1. BaSi2 in #186: optB88-vdW density of states within about 0.2 eV of the Fermi level 0.165 states/eV per atom
2. MgNbSb in #129: DFT-r2SCAN density of states within about 0.2 eV of the Fermi level 0.671 states/eV per atom, Drude plasma energy (mean over directions) 1.678 eV, Drude plasma energy (in the basal plane) 1.895 eV, Drude plasma energy (along c) 1.124 eV, resistivity times mean free path, ρλ (mean over directions) 33.85 10⁻¹⁶ Ω m², resistivity times mean free path, ρλ (in the basal plane) 28.51 10⁻¹⁶ Ω m²